Simulation summary

formula	space group	experimental value	functional	result
Ga4AlSbAs4	R3m	-	r2SCAN meta-GGA	mass density 5.037 g/cc; mean distance to the closest neighbouring atom 2.470 Å; unit-cell edge length a 4.076 Å; length of lattice vector c 50.01 Å; average distance from the Sb site to its 4 nearest neighbors 2.589 Å
CaZnAl$_{4}$	F$\bar{4}$3m	-	r2SCAN meta-GGA	mass density 3.032 g/cc; mean distance to the closest neighbouring atom 2.900 Å; unit-cell edge length a 7.761 Å; average distance from the Zn site to its 16 nearest neighbors 3.254 Å
Ti2Pt2InBi	I-42d	-	HSE06 hybrid DFT	mass density 11.06 g/cc; mean distance to the closest neighbouring atom 2.662 Å; unit-cell edge length a 6.232 Å; length of lattice vector c 12.52 Å; average nearest-neighbor distance around Bi (CN = 4) 2.717 Å
Cr8Al3B	P422	-	r2SCAN meta-GGA	mass density 5.911 g/cc; mean distance to the closest neighbouring atom 2.246 Å; unit-cell edge length a 5.517 Å; length of lattice vector c 4.685 Å; average distance from the Cr site to its 6 nearest neighbors 2.415 Å
LaAuZn2Ga	I4mm	-	r2SCAN meta-GGA	mass density 8.825 g/cc; mean distance to the closest neighbouring atom 2.701 Å; unit-cell edge length a 4.329 Å; length of lattice vector c 10.77 Å; average distance from the La site to its 18 nearest neighbors 3.466 Å
BaGeAs$_{2}$O$_{8}$	C2/m	-	r2SCAN meta-GGA	mass density 4.823 g/cc; mean distance to the closest neighbouring atom 1.787 Å; unit-cell edge length a 8.106 Å; unit-cell parameter b 5.324 Å; length of lattice vector c 7.813 Å; ∠(a, c) of the conventional cell 94.99 degrees
HgInNO	Pmc21	-	r2SCAN meta-GGA	mass density 8.593 g/cc; mean distance to the closest neighbouring atom 2.142 Å; unit-cell edge length a 3.759 Å; length of lattice vector c 5.829 Å; average distance from the Hg site to its 4 nearest neighbors 2.314 Å
TiAl$_{5}$	C2/m	-	r2SCAN meta-GGA	mass density 3.165 g/cc; mean distance to the closest neighbouring atom 2.784 Å; unit-cell edge length a 5.011 Å; unit-cell parameter b 8.478 Å; length of lattice vector c 4.843 Å; ∠(a, c) of the conventional cell 111.2 degrees
Sr2Si3Ge	Pmm2	-	r2SCAN meta-GGA	mass density 3.803 g/cc; mean distance to the closest neighbouring atom 2.695 Å; unit-cell edge length a 3.968 Å; unit-cell parameter b 4.600 Å; length of lattice vector c 7.943 Å; average distance from the Si site to its 3 nearest neighbors 2.441 Å
ScTiAu4Al2	P4/mmm	-	r2SCAN meta-GGA	mass density 11.41 g/cc; mean distance to the closest neighbouring atom 2.788 Å; unit-cell edge length a 4.540 Å; length of lattice vector c 6.596 Å; average distance from the Au site to its 14 nearest neighbors 2.992 Å
LuSbS	I4/mmm	-	DFT (PBEsol)	mass density 8.181 g/cc; mean distance to the closest neighbouring atom 2.702 Å; unit-cell edge length a 3.985 Å; length of lattice vector c 16.81 Å; average distance from the S site to its 5 nearest neighbors 2.825 Å
CdGa2Te4	R-3m	CdGa2Te4 (defect chalcopyrite, I-4): density 5.77 g/cm³	r2SCAN+D3(BJ)	mass density 5.748 g/cc; mean distance to the closest neighbouring atom 2.641 Å; unit-cell edge length a 4.257 Å; length of lattice vector c 42.10 Å; average distance from the Cd site to its 6 nearest neighbors 2.928 Å